[rev-vdW-DF2] bare (010) facet of the β polymorph of Ga2O3, ordered monolayer of the phosphonic acid C12H27O3P (R-PO(OH)2 → RPO3H* + H*, R = dodecyl, H* on a surface anion), 4.37 molecules/nm², 3 per cell (remark: this kind of calculation missed its lab check; such tilts were far too large; protons moved, so the layer isn't quite the equation's product): average chain tilt angle with respect to the surface normal = 37.7 °